{"formula": "bare Ru(0001)", "case": "C atom (in C2H6Ga; bonded to 3 H and Ga; one of 2 alike) of the adsorbed product of the step GaMe3 → GaMe2* + Me*, coverage 0.99 per nm²", "xc": "RPBE ΔSCF on r2SCAN+rVV10 geometries", "remark": "its lab check passed, but had no case like this; the product may have lower forms", "core-level C 1s binding energy (from the Fermi level, calibrated to one measured line) [eV]": 283.12}